Simulation summary

At the harmonic transition-state theory on optB88-vdW//rev-vdW-DF2 level, the elementary step Rh(acac)3* → Rh(CH3C(O)CHC(CH2)O)(acac)2* + H* on Rh(111) with 23.5 B nm⁻² preadsorbed (1.57 nm² cell, acac: acetylacetonate) (remark: the same calculation in rev-vdW-DF2 missed its lab check on clean surfaces' barriers; the surface itself rearranges; the layer rearranges into a lower form than its reference; the layer has a lower arrangement that the search missed; the search may have missed a lower arrangement of the layer) shows a log10 of the backward rate constant in s⁻¹ (300 °C, per site at unit coverages) of -17.8.